Computed values

Sr2HfZn in P4/nmm / r²SCAN / largest atomic moment: 0.02 μB / magnetisation: 0.01 T / size of the spin polarisation at Fermi level: 14 %